With HSEsol, we obtain for a (11-20)-oriented Sr2CuO2Br surface in R-3m (6.0-Å-thick slab) a CBM depth below vacuum of 1.51 eV.

Calculations on the (11-20) surface of Sc2In3N5 in R3m (5.2 Å film) with HSE yield a CBM depth below vacuum of 3.37 eV.

With optB88-vdW, we obtain for a (111) slab of cubic diamond (carbon) (slab thickness 10.3 Å, H-passivated) a CBM depth below vacuum of 1.24 eV.

With GGA-PBEsol, we obtain for a (100)-oriented cerium disulfide surface in P4/nmm (16.0-Å-thick slab) a CBM depth below vacuum of 6.19 eV.

Calculations on a (100)-oriented strontium trisulfide surface in Aea2 (10.1-Å-thick slab) with DFT-LDA yield a CBM depth below vacuum of 3.70 eV.

Calculations on a (110)-oriented Fr2NiCl6 surface in Fm-3m (3.6-Å-thick slab) with EV93 yield a CBM depth below vacuum of 5.03 eV.

With HISS, we obtain for a (11-20)-oriented CsHgInCl6 surface in P312 (13.5-Å-thick slab) a CBM depth below vacuum of 3.75 eV.

Calculations on a (100)-oriented In4AlPSb4 surface in Imm2 (4.4-Å-thick slab) with HSE yield a CBM depth below vacuum of 3.57 eV.